DFT results

Task: estimate the r²SCAN result for NiAs-type beryllium telluride [No. 194] (at 10 GPa).
Answer: DOS near E$_{F}$ (about ±0.2 eV) 0.146 states/eV per atom

Q: What does r²SCAN give for Cr4Al3 [I4/mmm] (+1.6% biaxial strain in the (001) plane) (remark: doubtful)?
A: The DOS near E$_{F}$ (about ±0.2 eV) is 0.271 states/eV per atom, the spin polarization P close to the Fermi level is 75.95 %, the largest on-site spin moment is 2.630 μ_B, the elastic strain energy is 5.610 meV/atom and the average of the two in-plane principal stresses (tension taken as positive) is 4.000 GPa.

Task: estimate the AM05 result for GaSe$_{2}$V [No. 166].
Answer: DOS near E$_{F}$ (about ±0.2 eV) 0.590 states/eV per atom and average v$_{F}$ 4.098 10⁵ m/s

Q: What does GGA-PBEsol give for AlNi$_{7}$ [No. 10]?
A: The DOS near E$_{F}$ (about ±0.2 eV) is 1.476 states/eV per atom, the spin polarization P close to the Fermi level is -60.92 % and the largest on-site spin moment is 0.535 μ_B.

Task: estimate the GGA-PBEsol result for Ga$_{5}$N$_{3}$Sb$_{2}$ [No. 160].
Answer: DOS near E$_{F}$ (about ±0.2 eV) 0.271 states/eV per atom

Task: estimate the r²SCAN result for GaPt$_{6}$Sc [No. 123].
Answer: DOS near E$_{F}$ (about ±0.2 eV) 0.626 states/eV per atom, Hill-averaged shear modulus G$_{H}$ 82.01 GPa, aggregate Young's modulus Y (VRH) 219.8 GPa, elastic tensor component C$_{11}$ 307.9 GPa, elastic tensor component C$_{12}$ 188.1 GPa and elastic tensor component C$_{13}$ 189.1 GPa

Q: What does HSE06 give for Mo$_{2}$Ta [No. 227]?
A: The DOS near E$_{F}$ (about ±0.2 eV) is 0.680 states/eV per atom.

Q: What does optB86b-vdW give for Sr2PtZn [R3m]?
A: The DOS near E$_{F}$ (about ±0.2 eV) is 0.566 states/eV per atom.

Task: estimate the WC+SOC result for In2Pb [Fm-3m] (remark: doubtful).
Answer: DOS near E$_{F}$ (about ±0.2 eV) 0.264 states/eV per atom

Task: estimate the GGA-PBEsol result for WFe2Ni [P4/mmm] (-1.6% biaxial strain in the (001) plane).
Answer: DOS near E$_{F}$ (about ±0.2 eV) 0.789 states/eV per atom, average v$_{F}$ 2.738 10⁵ m/s, spin polarization P close to the Fermi level -35.55 %, largest on-site spin moment 1.015 μ_B, magnetocrystalline anisotropy K per atom (K > 0 for an easy axis) 0.109 meV/atom and magnetocrystalline anisotropy energy per unit volume (positive values favor an easy axis) 1.552 MJ/m³

Task: estimate the mBEEF result for Mg$_{2}$SnY$_{3}$ [No. 164].
Answer: DOS near E$_{F}$ (about ±0.2 eV) 0.604 states/eV per atom

Q: What does HSE06 give for Ag$_{3}$I$_{6}$Rb [No. 65] (at 1.5 GPa)?
A: The DOS near E$_{F}$ (about ±0.2 eV) is 0.240 states/eV per atom.

Task: estimate the r²SCAN result for CoSn [No. 12].
Answer: DOS near E$_{F}$ (about ±0.2 eV) 0.693 states/eV per atom, Hill-averaged shear modulus G$_{H}$ 71.54 GPa, aggregate Young's modulus Y (VRH) 181.7 GPa, Poisson's ratio ν$_{H}$ in the Hill approximation 0.270, longitudinal wave speed c$_{L}$ in a polycrystal 4.977 km/s and aggregate shear-wave velocity V$_{S}$ 2.794 km/s

Task: estimate the LDA result for Pd$_{3}$Y$_{2}$Zn [No. 123] (+1% biaxial strain in the (001) plane) (remark: doubtful: the k-mesh, or the interpolation on it, may be too coarse).
Answer: DOS near E$_{F}$ (about ±0.2 eV) 0.484 states/eV per atom, elastic strain energy 2.084 meV/atom and average of the two in-plane principal stresses (tension taken as positive) 1.826 GPa

Q: What does GGA-PBEsol give for Zr2GeC MAX phase [P63/mmc] (+1.5% biaxial strain in the (0001) plane)?
A: The DOS near E$_{F}$ (about ±0.2 eV) is 0.367 states/eV per atom, the elastic strain energy is 6.103 meV/atom and the average of the two in-plane principal stresses (tension taken as positive) is 3.970 GPa.

Task: estimate the GGA-PBEsol result for TaCo2 [Fd-3m].
Answer: DOS near E$_{F}$ (about ±0.2 eV) 1.410 states/eV per atom, spin polarization P close to the Fermi level -14.97 % and largest on-site spin moment 0.283 μ_B

Q: What does N12 give for PTeU [No. 129]?
A: The DOS near E$_{F}$ (about ±0.2 eV) is 2.388 states/eV per atom, the spin polarization P close to the Fermi level is 78.41 %, the elastic tensor component C$_{11}$ is 87.52 GPa, the elastic tensor component C$_{12}$ is 99.92 GPa, the elastic tensor component C$_{13}$ is 67.15 GPa and the elastic tensor component C$_{33}$ is 88.12 GPa.

Q: What does vdW-DF give for rutile vanadium dioxide [No. 136] (+2.25% shear strain between [110] and [001])?
A: The DOS near E$_{F}$ (about ±0.2 eV) is 0.505 states/eV per atom, the spin polarization P close to the Fermi level is 98.96 % and the largest on-site spin moment is 1.024 μ_B.

Task: estimate the LAK result for AlAu$_{2}$GaY [No. 129].
Answer: DOS near E$_{F}$ (about ±0.2 eV) 0.433 states/eV per atom

Q: What does GGA-PBEsol give for Cu$_{2}$Ni [No. 164]?
A: The DOS near E$_{F}$ (about ±0.2 eV) is 0.602 states/eV per atom and the average v$_{F}$ is 4.711 10⁵ m/s.

Task: estimate the r²SCAN result for Cd$_{2}$NiO$_{3}$ [No. 164].
Answer: DOS near E$_{F}$ (about ±0.2 eV) 0.066 states/eV per atom, spin polarization P close to the Fermi level 85.39 % and largest on-site spin moment 1.611 μ_B

Task: estimate the GGA-PBEsol result for RuSb [No. 62] (+2.4% biaxial strain in the (010) plane).
Answer: DOS near E$_{F}$ (about ±0.2 eV) 0.861 states/eV per atom, elastic strain energy 5.371 meV/atom and average of the two in-plane principal stresses (tension taken as positive) 1.885 GPa

Q: What does rev-vdW-DF2 give for NbS$_{5}$SeSn$_{2}$ [No. 156] (-2.25% uniaxial strain along [11-20])?
A: The DOS near E$_{F}$ (about ±0.2 eV) is 0.269 states/eV per atom, the elastic strain energy is 4.492 meV/atom and the tension-positive uniaxial stress is -2.888 GPa.

Q: What does r²SCAN+rVV10 give for GeMoO$_{2}$ [No. 156]?
A: The DOS near E$_{F}$ (about ±0.2 eV) is 0.353 states/eV per atom and the average v$_{F}$ is 5.923 10⁵ m/s.

Task: estimate the LDA result for AsCsCu [No. 12] (-1% biaxial strain in the (100) plane).
Answer: DOS near E$_{F}$ (about ±0.2 eV) 0.702 states/eV per atom

Task: estimate the HSE06 result for YNi2Ge2 [I4/mmm].
Answer: DOS near E$_{F}$ (about ±0.2 eV) 0.435 states/eV per atom

Q: What does HSE12s give for SmB5C [#99]?
A: The DOS near E$_{F}$ (about ±0.2 eV) is 0.100 states/eV per atom, the spin polarization P close to the Fermi level is 0.46 % and the largest on-site spin moment is 5.702 μ_B.

Task: estimate the mBEEF result for As$_{2}$Ga$_{2}$InN [No. 44].
Answer: DOS near E$_{F}$ (about ±0.2 eV) 0.043 states/eV per atom

Q: What does HSE06 give for Pd$_{5}$S [No. 12]?
A: The DOS near E$_{F}$ (about ±0.2 eV) is 0.433 states/eV per atom.

Q: What does GGA-PBEsol give for FeNi$_{6}$W [No. 123]?
A: The DOS near E$_{F}$ (about ±0.2 eV) is 1.219 states/eV per atom, the spin polarization P close to the Fermi level is -39.65 % and the largest on-site spin moment is 2.941 μ_B.

Task: estimate the r²SCAN+rVV10 result for Ag$_{3}$IrTa$_{4}$ [No. 47].
Answer: DOS near E$_{F}$ (about ±0.2 eV) 0.691 states/eV per atom

Task: estimate the r²SCAN+rVV10 result for S$_{2}$Se$_{4}$Sn$_{2}$Ta [No. 156].
Answer: DOS near E$_{F}$ (about ±0.2 eV) 0.270 states/eV per atom